Compound; Symmetry; Case; Theory; Remark; Result
Si vacancy containing added H near the interface of Si3N4 with the (001) face of Si; -; 3.8 Å into the Si from interface 1; HSE06; "one site in one model; the defect moves or rebonds away from this site; includes a wider rearrangement of the stack; the carrier is trapped on other atoms nearby; the passivant doesn't stay bonded at the defect; not checked against measurements"; reaction energy ΔE for passivation with a reservoir of H2 molecules (Fermi level in the middle of the silicon band gap, negative when exothermic) -0.31 eV
MgZn3Se4; P-43m; N on Se's site, an ordered alloy; r2SCAN; -; net atomic charge of N from Bader analysis, defect charge state -1 -1.67 e
gaseous Ru(C6H6)(cod); -; name: (benzene)(1,5-cyclooctadiene)ruthenium; G0W0@ωB97X-D3(BJ)//ωB97X-D3(BJ); not checked against measurements; "binding energy of occupied level 19, counted from the highest, with levels of like energy grouped 16.3 eV; binding energy of occupied level 20, counted from the highest, with levels of like energy grouped 16.4 eV; binding energy of occupied level 21, counted from the highest, with levels of like energy grouped 17.4 eV; binding energy of occupied level 22, counted from the highest, with levels of like energy grouped 17.9 eV; binding energy of occupied level 23, counted from the highest, with levels of like energy grouped 18.7 eV; binding energy of occupied level 24, counted from the highest, with levels of like energy grouped 20.0 eV"
corundum (aluminium oxide); -; substitutional Ni impurity at the Al site (NiAl), charge -2, spin 1/2, about C1 symmetry, nucleus: O with 3 Al at 1.79 to 1.88 Å and 1 Ni at 1.97 Å, 1.97 Å from the atom with the most spin; r2SCAN on HSE06 geometries; in a test radical the isotropic part was over 25% off the all-electron value; "¹⁷O hyperfine coupling (Axx + Ayy + Azz)/3 -22.5 MHz; ¹⁷O dipolar hyperfine coupling T (A∥ = a_iso + 2T) -5.40 MHz"